Computed values

crystal  space group  system  method  remark  result
hydroxyl-covered (0001) face of alpha-Al2O3 bearing 15.3 bridged OH groups per square nanometre  -  surface O atom (bonded to 2 Al, and to Ru of the adsorbate; accepting an H bond from O; 0.1 Å below the adsorbate-free surface's top heavy atom) beside the adsorbed product of the step O-H* + RuCp2 → O-Ru(C5H5)* + CpH, coverage 0.73 × 10¹⁴ cm⁻²  HSE06 ΔSCF on r²SCAN+rVV10 geometries  its lab check passed, but had no case like this; the product may have lower forms  oxygen 1s ionisation energy referred to the adsorbate-free surface's vacuum level after calibration against a single measured line 532.83 eV; O 1s binding energy shift relative to the substrate peak -1.32 eV
a free-standing (11-20) film of 10 cation layers cut from wurtzite (P63mc) GaN  -  with 1 HF taken up on each face per 29 Å² cell  r²SCAN+rVV10  not checked against measurements  surface energy γ (mean of both faces, relative to the crystal and free HF at 0 K) 0.80 J m-2; excess energy over bulk wurtzite (space group P63mc) and isolated HF at 0 K 141.9 meV per cation; adsorption energy per HF relative to the bare film (negative if favorable) -2.495 eV
MgO  Fm-3m  Pb at the Mg position, ground-state configuration in each charge state  DD-r²SCAN  the supercell may bias an open shell's anisotropy; not checked against measurements  linear strain dependence of the formation energy under in-plane biaxial tension on (001), defect charge +1, Fermi level pinned at the valence band edge -240 meV/%; strain coefficient of the formation energy for uniaxial stress along [110], tension positive, charge state q = +1, E_F = VBM -113 meV/%
hydroxylated (-111) face of monoclinic-phase ZrO2 bearing 4.5 bridging OH groups per square nanometer  -  C atom (in C5HF6O2; bonded to 3 F and C; one of 2 alike) of reacted hexafluoroacetylacetone (enol) (split into C5HF6O2 (on Zr) and H (on O)), coverage 0.75 × 10¹⁴ cm⁻²  r²SCAN on r²SCAN+rVV10 geometries  other products may be lower  initial-state Bader charge of C (no core hole) 1.84 e; Bader atomic charge q(C) in the core-hole final state, hole charge counted 0.91 e; increase in the adsorbate's Bader electron population with the core hole (an overestimate of the charge transfer) 0.12; range (max − min) of C 1s shifts over like atoms in the initial-state approximation 0.28 eV
CH3C(C)CCH3 adsorption on Ru/Si-terminated CsCl-type RuSi(110)  -  -  RPBE//rev-vdW-DF2  the same calculation in rev-vdW-DF2 missed its lab check  formation energy relative to CH4(g) and H2(g) 6.45 eV
subsurface interstitial O under the Si-terminated CoSi2(111) surface  -  the most weakly bound atom of an adsorbed layer of 4.0 O atoms/nm² (2 per cell), with the others left on the surface, most stable site 2.58 to 5.16 Å deep  r²SCAN+rVV10 on rescaled rev-vdW-DF2 geometries  the same calculation in rev-vdW-DF2 missed its lab check on pure metals; the thin clean slab is slightly more stable with its upper planes slid; a whole plane shifted sideways, so it may depend on the slab's size  relative energy vs. surface O 1.56 eV
bare Mo(110) slab  -  surface Mo atom (bonded to H and 10 Mo, and to C and Ga of the adsorbate; 0.2 Å above the adsorbate-free surface's top heavy atom) beside reacted GaEt3 (split into C4H10Ga (on Mo) and C2H5 (on Mo)), coverage 0.89 × 10¹⁴ cm⁻²  r²SCAN+rVV10  other products may be lower  Mo–H bond length 2.04 angstrom; minimum Mo–Mo bond length 2.75 angstrom; upper end of the Mo–Mo bond-length range 3.25 angstrom; bond length between surface Mo and adsorbate C 2.34 angstrom; bond length between surface Mo and adsorbate Ga 2.74 angstrom
Cu  Fm-3m  free-standing 0.76 nm thick (110) film, 6 atomic layers, with 5.5 N atoms/nm² adsorbed in an ordered layer on the top face  PBEsol on rescaled r²SCAN geometries  -  electronic density of states D(E_F) per atom of the conducting material 0.212 states/(eV atom)
bare (100) face of TiN  -  reaction SiH3(NSi2H6) → SiH3* + NSi2H6*, in-plane cell area 1.16 nm²  r²SCAN+rVV10  this method missed its lab check on barriers; from a constrained structure, not a true saddle  activation barrier from the adsorbed state 0.04 eV; E_TS − E(separated reactants) -1.86 eV
amorphous SiO2 film surface with an areal OH density of 4.1/nm²  -  reaction [C2H3O2]* + HfCp2Cl2 → Cl* + [C2H3O2]Hf(C5H5)2Cl (HfCp2Cl2 = dichlorobis(cyclopentadienyl)hafnium) at a full inhibitor layer of acetic acid (bound by AcOH + OH* → C2H3O2* + H2O; 3.4 per nm²), cell footprint 1.45 nm², gas pressure set to 10 Pa  transition-state theory on ωB97M-V//r²SCAN+rVV10  not checked against measurements; a spectator ligand has slipped on or left its metal; from a constrained structure, not a true saddle; one patch of a glass that a learned potential made; the slab has a lower form; with estimated vibrations  Arrhenius activation energy at 250 °C, relative to the adsorbed state 2.28 eV; lg(k/s⁻¹) for the reaction starting from the adsorbed state, 250 °C -11.4; lg(k_rev/s⁻¹), T = 250 °C 2.5; lg of the reactive collision probability at the surface at 250 °C -20.0
BHOC(CH3)(CHC(CH3)(O))* → BH* + acac* on Ir(211)  -  acac: acetylacetonate  r²SCAN+rVV10//rev-vdW-DF2  the same calculation in rev-vdW-DF2 missed its lab check  E_a from the adsorbed reactant 0.81 eV
amorphous InGaZnO_x (In/Ga/Zn molar ratio 2/1/2)  -  O atom (neighbours Ga at 1.92 Å (which has 5 O), Zn at 2.00 Å (4 O), In at 2.04 Å (5 O)), quenched structure 2, no defects, broadening of 1 eV, energy axis shifted so the ZnO peak matches experiment  r²SCAN with a full core hole  not checked against measurements; a learned potential made the glass  oxygen K-edge photoabsorption cross section at peak 1 of 5 1.18 Mb; peak absorption cross section at the oxygen K edge (2nd peak out of 5) 0.48 Mb; O K-edge XANES peak cross-section (peak 3 of 5) 0.50 Mb; oxygen K-edge X-ray absorption cross section at peak 4 of 5 0.52 Mb; oxygen K-edge X-ray absorption cross section at peak 5 of 5 0.51 Mb